Simulation summary

When BaZn2Al5(100) surface in Immm, no. 71 (8.5 Å slab) is calculated with PBEsol, the surface energy is 0.8 J/m².